Simulation summary

[BEEF-vdW] CsKPdCl4 [Pmmm, No. 47]: formation energy = -1.52 eV/atom
[r2SCAN+D3(BJ)] In2SSe2 [C2/m, No. 12]: formation energy = -0.72 eV/atom
[DFT (r2SCAN)] K2PtO2 [Cmc21, No. 36]: formation energy = -1.21 eV/atom
[DFT (r2SCAN)] CoPt5 [P-62m, No. 189] (remark: doubtful: the run may have ended in a false, metastable or unconverged electronic or spin state): formation energy = -0.01 eV/atom